Compound; Symmetry; Method; Result; experimental value
orthorhombic ZnSnN2; Pna21; DFT-r2SCAN; "density 6.54 g/cm³; energy above competing phases -71 meV/atom; cohesive energy 3.67 eV/atom"; -
Cu3Zn2O5; C2; DFT-r2SCAN; "density 5.93 g/cm³; energy above competing phases 32 meV/atom; cohesive energy 3.97 eV/atom"; -
lead oxide Pb2O3; #14; r2SCAN+rVV10; "density 10.01 g/cm³; cohesive energy 4.10 eV/atom"; density = 10.05 g/cm³ (298 K)
nickel aluminum silicide Ni6AlSi; #123; DFT-r2SCAN; "density 7.92 g/cm³; energy above competing phases -1 meV/atom; cohesive energy 4.95 eV/atom; states at Fermi level 0.66 per eV per atom"; -
palladium sulfide Pd2S; #18; r2SCAN+rVV10; "density 8.15 g/cm³; energy above competing phases 45 meV/atom; cohesive energy 4.29 eV/atom; states at Fermi level 0.30 per eV per atom"; -
intermetallic La2Th2Pu; #139; r2SCAN+rVV10; "density 10.38 g/cm³; cohesive energy 4.98 eV/atom; states at Fermi level 1.071 per eV per atom"; -
Y3S5; P2; r2SCAN+rVV10; "density 4.12 g/cm³; energy above competing phases 77 meV/atom; cohesive energy 5.76 eV/atom; states at Fermi level 0.04 per eV per atom"; -
Ca2TiSe4; Pbca; DFT-r2SCAN; "density 4.11 g/cm³; energy above competing phases 136 meV/atom; cohesive energy 4.46 eV/atom"; -
MnFeF5; Cmcm; r2SCAN+U; "density 3.63 g/cm³; energy above competing phases 28 meV/atom"; -
intermetallic MnFeGa2; #166; DFT-r2SCAN; "density 7.52 g/cm³; energy above competing phases 30 meV/atom; cohesive energy 3.54 eV/atom; states at Fermi level 0.40 per eV per atom"; -
In2SbTe2; #164; r2SCAN+rVV10; "density 6.66 g/cm³; energy above competing phases 176 meV/atom; cohesive energy 2.79 eV/atom; states at Fermi level 0.51 per eV per atom"; -
aluminum carbide Al3C2; #164; DFT-r2SCAN; "density 2.87 g/cm³; energy above competing phases 67 meV/atom; cohesive energy 5.34 eV/atom"; -
Zn3O2Se; Cc; r2SCAN+rVV10; "density 5.84 g/cm³; energy above competing phases 105 meV/atom; cohesive energy 3.52 eV/atom"; -
sodium tantalum tungsten nitride NaTaWN4; #20; DFT-r2SCAN; "density 5.93 g/cm³; cohesive energy 5.95 eV/atom"; -
copper zinc oxide CuZn2O3; #194; DFT-r2SCAN; "density 6.03 g/cm³; energy above competing phases 124 meV/atom; cohesive energy 3.78 eV/atom; states at Fermi level 0.18 per eV per atom"; -
lithium barium gallium antimonide LiBa4GaSb4; #4; r2SCAN+rVV10; "density 4.99 g/cm³; energy above competing phases 41 meV/atom; cohesive energy 3.55 eV/atom"; -
KSrNbMoO6; #70; DFT-r2SCAN; "density 5.39 g/cm³; energy above competing phases 10 meV/atom; cohesive energy 5.90 eV/atom; states at Fermi level 0.08 per eV per atom"; -
copper cobalt oxide Cu3Co4O7; #164; r2SCAN+U; "density 6.32 g/cm³; energy above competing phases 36 meV/atom"; -
intermetallic Fe4Pt5; #139; DFT-r2SCAN; "density 15.57 g/cm³; energy above competing phases 83 meV/atom; cohesive energy 5.48 eV/atom; states at Fermi level 0.77 per eV per atom"; -
barium vanadium carbide BaVC; #25; DFT-r2SCAN; "density 4.11 g/cm³; energy above competing phases 76 meV/atom; cohesive energy 5.12 eV/atom; states at Fermi level 0.40 per eV per atom"; -
yttrium tin tantalum nitride YSn2TaN4; #121; r2SCAN+rVV10; "density 7.74 g/cm³; energy above competing phases 364 meV/atom; cohesive energy 5.47 eV/atom"; -
copper gallium silicide CuGa2Si2; #164; DFT-r2SCAN; "density 4.48 g/cm³; energy above competing phases 137 meV/atom; cohesive energy 3.70 eV/atom; states at Fermi level 0.18 per eV per atom"; -
Bi2SO5; #5; r2SCAN+rVV10; "density 7.74 g/cm³; energy above competing phases 26 meV/atom; cohesive energy 4.26 eV/atom"; -
Ti3BO; #62; DFT-PBEsol; "density 5.03 g/cm³; energy above competing phases 23 meV/atom; states at Fermi level 0.75 per eV per atom"; -
intermetallic Hf4CoPd5Sn4; #111; DFT-PBEsol; "density 11.40 g/cm³; energy above competing phases 90 meV/atom; states at Fermi level 0.30 per eV per atom"; -
thorium nickel phosphide Th2NiP2; #194; DFT-r2SCAN; "density 9.30 g/cm³; energy above competing phases -12 meV/atom; cohesive energy 6.15 eV/atom; states at Fermi level 0.26 per eV per atom"; -
Cu2AsF; #2; r2SCAN+rVV10; "density 6.37 g/cm³; energy above competing phases 43 meV/atom; cohesive energy 3.77 eV/atom; states at Fermi level 0.22 per eV per atom"; -
Mn2Te2Se; #164; r2SCAN+rVV10; "density 6.25 g/cm³; energy above competing phases 10 meV/atom; cohesive energy 3.53 eV/atom"; -
LaZnPO; #129; DFT-r2SCAN; "density 5.75 g/cm³; energy above competing phases -111 meV/atom; cohesive energy 5.00 eV/atom"; -
intermetallic Co3ZnGa3; #51; DFT-r2SCAN; "density 8.28 g/cm³; energy above competing phases 24 meV/atom; cohesive energy 3.60 eV/atom; states at Fermi level 0.26 per eV per atom"; -
copper aluminum tin phosphide CuAl2Sn2P5; #156; r2SCAN+rVV10; "density 3.99 g/cm³; energy above competing phases 103 meV/atom; cohesive energy 3.89 eV/atom; states at Fermi level 0.27 per eV per atom"; -
iridium vanadium oxide IrVO3; #6; r2SCAN+U; "density 9.07 g/cm³; energy above competing phases 75 meV/atom; states at Fermi level 0.28 per eV per atom"; -